* AcAlO3 (P63/mmc): r2SCAN magnetic moment 0.00 μB/atom
* LuBN2 (R-3m): r2SCAN+rVV10 magnetic moment 0.00 μB/atom